Computed values

| Formula | Symmetry | Functional | Remark | Magnetic moment per atom [μB per atom] | lab value |
|---|---|---|---|---|---|
| Sr3LaAgMn2O9 | P321 | r2SCAN+U | the magnetic order is undecided | 0.00 | - |
| KLuPt2 | R-3m | r2SCAN+rVV10 | - | 0.00 | - |
| HfPd2Ag3 | P4/mmm, tetragonal | r2SCAN | - | 0.00 | - |
| Cr3Te4 | Pm-3m, cubic | r2SCAN | - | 1.43 | Cr3Te4 (C2/m): saturation moment per atom 0.857 μB (approximate, printed per Cr atom) |
| CsZnSb | I4/mmm, tetragonal | r2SCAN+rVV10 | - | 0.00 | - |
| ordered Ga1.5Al1.5O4 | R3m, rhombohedral | r2SCAN | - | 0.00 | - |
| Mg2CdIn6Ge3P12 | I-42m, tetragonal | r2SCAN | - | 0.00 | - |
| CuCdPt2O6 | Cmmm, orthorhombic | r2SCAN+U | - | 0.00 | - |